formula, symmetry, system, functional, remark, DOS near EF (about ±0.4 eV) [states/eV per atom]
ZnPt9La3B2, P-3m1, -, rev-vdW-DF2, -, 0.237
Co3PdSiGe3, Cm, -, DFT (r2SCAN), -, 0.531
Ta2Se, P4/nmm, "Sb-for-Ta substitution (Sb_Ta) (13-fold site), with 6.25% antimony", rev-vdW-DF2, "doubtful: the average over energy may be far from the value at the Fermi level itself, and can even change the other way", 0.468
Hf4S3Se3Te2, P3m1, "neutral Hf vacancy (V_Hf) (site 3 of 4), calculated in a cell of 36 atoms", DFT (LDA), -, 0.140